SiCl3N(CH3)2 on the Si-terminated (111) surface of NiSi2
functional: rev-vdW-DF2
remark: this method missed its lab check
E_ads (negative if bound): -0.61 eV
formation energy referenced to gas-phase CH4, NH3, SiH4, HCl and H2: -1.70 eV

amorphous In-Ga-Zn oxide (In:Ga:Zn = 4:2:3), O atom (bonded to 3 In and 1 Zn; 3.55 Å from the defect) at interstitial H (charge -1; as a hydroxyl; nearest metals In at 2.4 Å, In at 2.5 Å, Ga at 2.9 Å, Ga at 2.9 Å and In at 3.1 Å)
functional: r2SCAN meta-GGA
remark: such values missed their lab check; a learned potential made the glass; it may ionize in a larger cell; metals trap two of the electrons, and in HSE06 such forms are almost never as stable as charge +1; includes a lasting rearrangement of the glass
¹⁷O quadrupolar coupling constant C_Q: -2.60 MHz
electric-field-gradient (EFG) asymmetry η: 0.24

SiMe3(OMe) adsorbed on bare C54-TiSi2(001), coverage 0.64 per nm², reacted: split into SiC3H9 (on Si and Ti) and CH3O (on Ti), 1 Si-O bond opened
functional: rev-vdW-DF2
remark: not checked against measurements; the thin slab distorts; the surface is metastable, as it has a lower form; other products may be lower
ΔE_ads, reactive, from the gas phase (exothermic < 0): -1.54 eV

pristine surface of amorphous InGaZnO4, O atom (bonded to H and C, and to Zn of the surface; donating an H bond to O) of intact adsorbed iPrOH, adsorbate coverage of 0.86 per nm²
functional: r2SCAN ΔSCF on r2SCAN+rVV10 geometries
remark: its lab check passed, but had no case like this; one small patch, and a learned potential made the glass
O 1s XPS binding energy referred to the vacuum level of the surface before adsorption and calibrated to a single measured peak: 538.69 eV
O 1s chemical shift referenced to the substrate's own O 1s line: 2.66 eV
O 1s core-level shift excluding final-state screening, relative to the same line of the substrate: 1.45 eV
ΔBE_final(O 1s) vs. substrate peak: 1.21 eV

the reaction Ir(cyclo[CCHCHCHCH])(CO)2* → Ir(CO)2* + cyclo[CCHCHCHCH]* on Si-terminated IrSi(011) (axes b < a < c)
functional: rev-vdW-DF2
remark: this method puts whole depositions too far uphill
reaction energy for separately adsorbed reactants and products: -0.21 eV

4H-carborundum, interstitial fluorine paired with a fluorine dopant on a carbon site, 4H polytype, charge +1, spin 1/2, on the quasi-cubic site of C, about C1 symmetry, nucleus: C with 4 Si at 1.88 to 1.89 Å, 6.52 Å from the atom with the most spin
functional: r2SCAN on HSE06 geometries
remark: probably depends on the cell's size
N↑ − N↓ in the atom's Voronoi cell: 0.010 electrons

wurtzite AlN with 16.7% Ca and 16.7% Si on the cation sublattice, (0001) film, equibiaxial strain +1%, one SQS realization, cell contents Al32Ca8Si8N48
functional: DFT (PBEsol)
remark: the same calculation in r2SCAN+rVV10 missed its lab check
optical dielectric constant normal to the c-axis: 4.92
optical dielectric constant along the c-axis: 5.04

Si (elemental silicon) (space group Fd-3m, #227), Si-site Bi at the (111) ISF, defect charge of +1
functional: r2SCAN (VASP)
bismuth Bader net charge at the nearest site to the fault plane: -0.2 e
d_min(Bi–Si) at the site closest to the fault plane: 2.625 angstrom
off-site shift Δr(Bi) at the site closest to the fault: 0.02 angstrom
bismuth Bader net charge away from the fault (bulk-like site): -0.3 e
shortest Bi–Si bond length far from the fault: 2.619 angstrom
Bi off-site displacement (far from the fault plane): 0.00 angstrom

gaseous PbOF2, name: difluorooxolead
functional: B2GP-PLYP-D3(BJ)//ωB97X-D3(BJ)
remark: not checked against measurements; not a one-electron transition, so may not be a spectrum's first strong band
negative-ion vertical detachment energy: 4.76 eV

AlHF(a) → AlF(a) + H(a) on the Ru(0001) facet
functional: optB88-vdW//rev-vdW-DF2
remark: this method puts whole depositions too far uphill
reaction energy for separately adsorbed reactants and products: -0.05 eV

bare W(110), ordered monolayer of the thiol C8H18S (R-SH → RS* + ½ H2, R = octyl), 4.04 molecules per nm², 2 per cell
functional: BEEF-vdW on rev-vdW-DF2 geometries
remark: not checked against measurements
energy of reaction per attached molecule starting from the unfunctionalised substrate and the gas (negative if downhill): -2.58 eV
work function of the bare surface: 5.07 eV

α-cristobalite SiO2 (101) with silanol number αOH = 4.9 nm⁻² (single silanols), surface O atom (bonded to 2 Si; 1.9 Å below the surface's top heavy atom; one of 12 alike)
functional: PBEsol ΔSCF on r2SCAN+rVV10 geometries
remark: its lab check passed, but had no case like this
oxygen 1s ionisation energy referred to the vacuum level and calibrated against one measured line: 538.03 eV
O 1s chemical shift referenced to the substrate's own O 1s line: 0.09 eV

Ir(111)-(2×2)-O (θ = 1/4, fcc sites), S atom (in F2S; bonded to 2 F, and to O and Ir of the surface) of reacted SF4 (split into F2OS (with O from the slab, on Ir) and 2 × F (on Ir)), adsorbate coverage of 0.98 per nm²
functional: r2SCAN on r2SCAN+rVV10 geometries
remark: other products may be lower
Bader charge on S in the ground state: 2.61 e
Bader charge on core-ionised S, counting the hole's positive charge: 1.98 e
extra electrons in the adsorbate's Bader volumes with the core hole relative to the ground state (overestimate of charge transfer): 1.22

the Al-terminated θ-CuAl2(110) / 8.2 Si atoms per nm² / Al2-terminated θ-CuAl2(110) junction, listed from the bottom up, close-packed rows parallel
functional: DFT (PBEsol)
remark: the same calculation in r2SCAN missed its lab check; an idealized interface; the parted faces rebuild
work of separation along the weakest cleavage plane: 1.86 J m⁻²

Si2N2O (space group Cmc21), F on O's site next to O on N's site, charge -2, atom: Si with 1 O at 1.76 Å, 1 F at 1.81 Å, 2 N at 1.94 to 1.97 Å and 2 Si at 2.38 to 2.40 Å, 1.2 Å from the defect
functional: PBEsol ΔSCF on r2SCAN geometries
remark: such values missed their lab check; the frozen core may make Si's shifts 10 to 20% too large
ΔBE(Si 2p) vs. defect-free bulk: -2.29 eV

F atom elimination from NiF3 upon gas-phase electron capture to leave the NiF2⁻ anion
functional: ωB97M-V//ωB97X-D3(BJ)
remark: not checked against measurements
thermodynamic threshold energy at 0 K: -0.42 eV

aqueous-phase ligand exchange between [MoO2F(OH)(H2O)2] and HF yielding [MoO2F2(H2O)2] + H2O
functional: r2SCAN-D4/SMD//B3LYP-D4 with 12 explicit outer waters
remark: not checked against measurements, and ωB97M-V/SMD's mean absolute error on binding constants is 1.8 log units
log_10 K (25 °C): 0.8

AlN(10-10) with one NH2 on each surface Al atom and one H on each surface N atom, C atom (in C2H7AlN; bonded to 3 H and C) of the adsorbed product of the step N-AlEt2* + NH3 → N-AlEt(NH2)* + C2H6 (earlier: AlEt3 monomer binds at N-H and loses Et as C2H6), adsorbate coverage of 1.08 per nm²
functional: HSE06 ΔSCF on r2SCAN+rVV10 geometries
remark: not checked against measurements; the product may have lower forms
C 1s core-level shift with respect to C bound to 3 H and one C in gas-phase triethylaluminum: -1.17 eV

first intermediate in the aqueous cleavage of the B-O bond of BF2-OSi(OH)3 (a cluster model of borosilicate glass) by HF with H3O⁺, 3 further explicit waters, etchant at 1 mol/L, its parts already together, associative path; at this point: adduct
functional: B3LYP-D4/C-PCM
B–O distance to the leaving group: 1.429 angstrom

the gas-phase dissociation InCl2I⁻ → InClI⁻ + Cl
functional: ωB97M-V//ωB97X-D3(BJ)
remark: not checked against measurements
dissociation energy (T = 0 K): 2.79 eV

thermal ALD of RuAl on Al-terminated RuAl(100) from Ru(acac)2(CO)2, then AlH3(N(CH3)3), doses: 10 Pa for 2 s then 100 Pa for 10 s, with 5 s purges, acac: acetylacetonate
functional: a mean-field microkinetic model on r2SCAN+rVV10//rev-vdW-DF2 (worse than guessing on published processes)
remark: this model missed its lab check; the model has no sink for the precursor's carbon, so any that stays limits growth; some by-products' volatility is assumed; no growth of RuAl, with solid Al2O3 favoured; that may be false, as this functional puts deposition too far uphill; not yet steady
net Al deposition per ALD cycle at 200 °C: 0.036 atoms/nm²
net Ru deposition per ALD cycle at 200 °C: 0.00 atoms/nm²

I2* cracking to 2 atomic I* on a RhAl(110) slab with an Al/Rh mixed termination
functional: optB88-vdW//rev-vdW-DF2
remark: the same calculation in rev-vdW-DF2 missed its lab check; no saddle, as the path falls straight to the products; a reactant or product has no intact minimum
E_max(proposed path) − E(gas-phase reactant): -2.99 eV

aqueous conversion of [VO2(C2H4O2)(H2O)3]⁺ (distorted octahedral, singlet, ligand bound by 1 carboxyl O, protonated at carboxyl O) to [VO(C2H3O2)(OH)(H2O)2]⁺ (octahedral, singlet, ligand bound by 2 carboxyl O), balanced by liquid water; ligand, in any protonation state: acetate
functional: ωB97M-V/SMD//B3LYP-D4 with no outer waters
remark: not checked against measurements
ΔG°(25 °C): 8.4 kJ/mol

gaseous Co(NH2)(chd), name: amido(1,3-cyclohexadiene)cobalt
functional: ωB97M-V//ωB97X-D3(BJ)
remark: a ground state's spin is unsure
C 2p contribution to the orbital occupied by the extra electron at the optimized anion geometry: 70 %
Co 4s contribution to the orbital occupied by the extra electron at the optimized anion geometry: 8 %
Co 3d contribution to the orbital occupied by the extra electron at the optimized anion geometry: 7 %
H 1s contribution to the orbital occupied by the extra electron at the optimized anion geometry: 5 %
rms radius of the anion orbital holding the extra electron after geometry relaxation: 2.1 angstrom